HSE06 gives neutral interstitial H ($\mathrm{H_{i}}$) in CaRh$_3$Ga$_2$ (P6/mmm) (36-atom cell, chemical potentials of the pure elements) (remark: doubtful: it includes the strain energy of another functional's geometry) a ΔE$_f$ of -0.61 eV.
r²SCAN+rVV10 gives As replacing O ($\mathrm{As_{O}}$) (1-fold site) in a sheet of ZrW$_2$O$_8$ (substituted fraction x = 1/24) (remark: doubtful) an electron affinity of 6.05 eV.